We ran DFT-r2SCAN on a substitutional calcium impurity at the zirconium site (Ca(Zr)) in orthorhombic ZrPbO3 in No. 55 and found that its unpaired electrons (charge -1) is 1 and its unpaired electrons (charge -2) is 0.0.
When a substitutional tungsten impurity at the gallium site (W(Ga)) in CuAu-ordered Ga0.5Al0.5As (ordered alloy) is calculated with DFT-r2SCAN (remark: the spin is unsure), the unpaired electrons (charge +1) is 2 and the local moment on the W atom (charge +1, in its PAW sphere) is 1.62 μB.
We ran DFT-r2SCAN on a nitrogen interstitial defect (N(i)) in zinc-blende GaP (remark: the spin is unsure; a lower state may be missing) and found that its unpaired electrons (charge +1) is 0.0, its unpaired electrons (charge 0) is 1, its unpaired electrons (charge -1) is 0.0 and its local moment on the N atom (charge 0, in its PAW sphere) is 0.08 μB.
We ran DFT-r2SCAN on a substitutional antimony impurity at the gallium site (Sb(Ga)) in α-Ga2O3 in No. 167 and found that its unpaired electrons (charge +2) is 0.0, its unpaired electrons (charge +1) is 1 and its unpaired electrons (charge 0) is 0.0.
When Hf on Al's site in α-Al2O3 in R-3c is calculated with DFT-r2SCAN (remark: the spin is unsure), the unpaired electrons (charge +1) is 0.0, the unpaired electrons (charge 0) is 1, the unpaired electrons (charge -1) is 0.0, the unpaired electrons (charge -2) is 1, the local moment on the Hf atom (charge 0, in its PAW sphere) is 0.62 μB and the local moment on the Hf atom (charge -2, in its PAW sphere) is 0.52 μB.
When a substitutional molybdenum impurity at the boron site (Mo(B)) in zinc-blende BN is calculated with DFT-r2SCAN (remark: the spin is unsure), the unpaired electrons (charge +2) is 1, the unpaired electrons (charge +1) is 2, the unpaired electrons (charge 0) is 1, the unpaired electrons (charge -1) is 0.0, the local moment on the Mo atom (charge +2, in its PAW sphere) is 0.83 μB and the local moment on the Mo atom (charge +1, in its PAW sphere) is 1.66 μB.
We ran r2SCAN+rVV10 on a substitutional silver impurity at the indium site (Ag(In)) in zinc-blende InAs (remark: the spin is unsure) and found that its unpaired electrons (charge -1) is 1 and its local moment on the Ag atom (charge -1, in its PAW sphere) is 0.09 μB.
We ran DFT-r2SCAN on a substitutional titanium impurity at the aluminum site (Ti(Al)) in monoclinic ordered In0.125Al0.875N in No. 8 (ordered alloy, Wyckoff position 4b, coordinated by 4 N at an average distance of 1.90 Å) and found that its unpaired electrons (charge +1) is 0.0, its unpaired electrons (charge 0) is 1 and its local moment on the Ti atom (charge 0, in its PAW sphere) is 0.85 μB.